Simulation summary

## bare monoclinic HfO2(001), N atom (bonded to 2 H and N, and to Hf of the surface; donating an H bond to O; one of 2 alike) of intact adsorbed N2H4, coverage 0.95 per nm²
r²SCAN on r²SCAN+rVV10 geometries results
remark: the surface is metastable, as it has a lower form
N Bader charge (ground state): -0.86 e
QTAIM charge of N in the presence of the core hole, including the hole's charge: -1.00 e
increase in the adsorbate's Bader electron population with the core hole (an overestimate of the charge transfer): 0.24
spread of the N 1s initial-state shifts across like atoms (highest minus lowest): 0.22 eV

## pristine TiN(100), N atom (in C2H6N; bonded to 2 C, and to Ti of the surface) of the adsorbed product of the step W(NtBu)2(NMe2)2 → W(NtBu)2(NMe2)* + NMe2*, adsorbed at an areal density of 0.86/nm²
r²SCAN on r²SCAN+rVV10 geometries results
remark: the product may have lower forms
N Bader charge (ground state): -1.24 e
QTAIM charge of N in the presence of the core hole, including the hole's charge: -1.20 e
increase in the adsorbate's Bader electron population with the core hole (an overestimate of the charge transfer): 0.61